Computed values

[LDA] VIr3 (I4/mmm), Au substituting for Ir (site 2 of 2), 1 in 24 (remark: doubtful: it includes the strain energy of another functional's geometry): energy of substitution = 1.13 eV
[r2SCAN] Li2ScInO4(100) surface (I-4m2), 10.6 Å film: IP = 5.44 eV
[PBE+D3(BJ)] TiSnSe4 (P3m1), neutral Se vacancy (site 2 of 4), 24-atom cell, from the pure elements: formation energy = 1.28 eV
[PBE] MnFe2Ni3 (Pmmm): net spin moment = 1.47 μ_B/atom
[RPBE] GaAlB2N4(11-20) surface (P3m1), 4.3 Å film (remark: doubtful: it includes the strain energy of another functional's geometry): surface energy per unit area = 0.82 J/m^2
[revPBE] HfCuGe(001) surface (I4/mmm), 20.0 Å film (remark: doubtful: it includes the strain energy of another functional's geometry): surface energy per unit area = 1.66 J/m^2
[LDA] H4CdZnO4 (P2/m), neutral H vacancy (site 2 of 2), 30-atom cell: total spin moment m_s of the cell = 0.999 μ_B, maximum spin magnetic moment on a single atom = 0.403 μ_B
[PBEsol] CoNiGeSi(001) surface (P2_1/m), 11.7 Å film: work function Φ = 4.55 eV
[TPSS] Tl3VSeS3 (R3m) (remark: doubtful: it includes the strain energy of another functional's geometry): excess enthalpy over a mechanical mixture of I-43m Tl3VSe4 and I-43m Tl3VS4 = -0.471 meV atom⁻¹
[PBE+U] CaSb2, film, in (010) orientation,, about 9 Å thick, with Eu for the outermost Ca: work function Φ = 3.66 eV
[PBE] InAuSb2(11-20) surface (R3m), 9.0 Å film: surface energy per unit area = 0.31 J/m^2
[LDA] Cs2SiCl2F4 (I4/mmm) (remark: doubtful: the cell and its end members may not have kept one structure): excess enthalpy over a mechanical mixture of Fm-3m Cs2SiF6 and Fm-3m Cs2SiCl6 = 11.37 meV atom⁻¹
[PET-OMAD-S (machine-learned potential)] TaMoS2Se2 (P3m1), Nb atom occupying a Ta lattice site, 1 in 4 (remark: doubtful: it includes the strain energy of another functional's geometry): energy of substitution = -0.09 eV
[r2SCAN] La2Ni5Cu5 (Amm2): mean density of states in a window of roughly ±0.4 eV centred on E_F = 0.518 states/eV per atom
[PBE] HgZn2SeTe2(11-20) surface (P3m1), 8.6 Å film: conduction band minimum below the vacuum level = 3.52 eV
[PBEsol] ZrWN2O2 (C2/m) (remark: doubtful: the differences between the cells may be largely numerical noise or rounding): electron band mass = 0.62 m₀
[HSE06] ordered Mg0.4Zn0.6O (R3m): calculated max. energy gap near E_F = 2.982 eV, calculated occupied-unoccupied gap = 2.982 eV [observed: Mg0.4Zn0.6O (alloy, wurtzite, P63mc): optical gap 4.35 eV (film, 298 K, direct-gap plot, excitonic edge, barrier layer, optical transmittance)]
[HSE06@PBE] InOBr (Pmmn), nanosheet, 1 layer: conduction band minimum below the vacuum level = 4.52 eV
[PW91] ZrBe5 (R32): mean density of states in a window of roughly ±0.4 eV centred on E_F = 0.316 states/eV per atom
[PBE] IrPd2 (Cmmm): mean density of states in a window of roughly ±0.2 eV centred on E_F = 1.548 states/eV per atom
[rSCAN] NbWSTe3 (P3m1), neutral Te interstitial, 24-atom cell (remark: doubtful: the cells may differ in a second way, such as a distortion that only some of them made, so their differences needn't come from the stated change): mean density of states in a window of roughly ±0.4 eV centred on E_F = 0.382 states/eV per atom
[PBE] ordered In0.75Ga0.25As (R3m), Fe atom occupying a Ga lattice site, 1 in 4: energy of substitution = 1.80 eV
[PBE+D3(BJ)] BaSrH3NO6 (P-6): volume per atom = 12.3 Å3/atom
[HSE06@PBE] Al5GaN6(10-10) surface (P31m), 4.7 Å film: calculated electronic band gap = 3.16 eV
[LDA] WSSe (R3m), nanosheet, 2 layers (remark: doubtful): conduction band minimum below the vacuum level = 3.55 eV
[r2SCAN] MoCSi (I4mm), Ga atom occupying a C lattice site, 1 in 9: mean density of states in a window of roughly ±0.4 eV centred on E_F = 0.509 states/eV per atom
[r2SCAN] Zr3SnSi4S2O14 (Pm): formation enthalpy = -2.79 eV atom⁻¹
[r²SCAN+D3(BJ)] ordered InTe0.5Se0.5 (Pmn2_1), neutral In vacancy (site 1 of 4), 32-atom cell: mean outward NN displacement Δr around the defect = -0.351 angstrom, largest displacement magnitude among host-lattice atoms = 1.648 angstrom
[AM05] Zr4PtPd3Si4 (Pm), vanadium atom occupying a Zr lattice site (site 2 of 4), 1 in 8 (remark: doubtful: it includes the strain energy of another functional's geometry): energy of substitution = 1.92 eV
[LDA] 2H-AlP(10-10) surface, 16.7 Å film: conduction band minimum below the vacuum level = 4.13 eV
[LDA] 4H-SiC, Al atom occupying a Si lattice site (site 2 of 2), 1 in 16 (remark: doubtful: it includes the strain energy of another functional's geometry): energy of substitution = 1.80 eV
[MACE-MPA-0 (machine-learned potential)] Sn2SiGeO8 (Imm2): elastic Debye temperature θ_D = 595.4 K